Simulation summary

formula; case; method; remark; energy relative to 0.5 perovskite BaTiO3 + 0.5 perovskite CaZrO3 [meV per formula unit]
perovskite (BaTiO3)_8 containing 4 Ba-site Ca and 4 Ti-site Zr; quasi-random site occupation (one cell), zero-stress geometry; r2SCAN+rVV10; "not checked against measurements; the perovskite cell's tilts and polarity may come from its cation order"; 190.7